DFT results

crystal	system	method	remark	result
reconstructed amorphous SiO2 with F	one impact of a neutral 5 eV O atom, incidence normal to the surface, impact site 0.1 Å from the uppermost Si atom, passing 0.89 Å from F sitting 0.8 Å above the top and 0.10 Å from Si sitting 0.4 Å below the top, target at 0 K	r2SCAN+rVV10 on r2SCAN geometries	not checked against measurements; one trajectory, not a mean; a learned potential made the glass	residual energy change of the relaxed slab with the O and everything it emitted, at rest, versus the pristine slab and the isolated projectile -1.01 eV
restructured a-Si3N4 with NH2 and NH	one impact of a neutral 25 eV Ne atom, incident along the normal, aimed at a point 0.1 Å from the highest Si atom, on a line that passes 0.60 Å from H 0.7 Å above the top and 0.66 Å from N at the top, slab at 0 K	DFT-r2SCAN	not checked against measurements; a longer run might end differently; one trajectory, not a mean; a learned potential made the glass	ΔE from the pre-impact slab and free projectile to the relaxed slab and everything that left it, at rest 6.46 eV
bare Si(100), with buckled dimers (p(2×2))	one impact of a neutral 15 eV Ar atom, incident along the normal, aimed at a point 0.1 Å from the highest Si atom, on a line that passes 0.10 Å from Si at the top and 1.82 Å from Si 1.4 Å below the top, slab at 0 K	PBEsol on r2SCAN geometries	not checked against measurements; not converged with the k-mesh; one trajectory, not a mean	ΔE from the pre-impact slab and free projectile to the relaxed slab and everything that left it, at rest 0.74 eV
free-standing single-layer graphene	one impact of a neutral 50 eV Ar atom, normal incidence, aim line 0.76 Å off one topmost C and 0.86 Å off a second topmost C, 0 K	r2SCAN+rVV10 on r2SCAN geometries	not checked against measurements; one trajectory, not a mean	ΔE from the pre-impact slab and free projectile to the relaxed slab and everything that left it, at rest 10.64 eV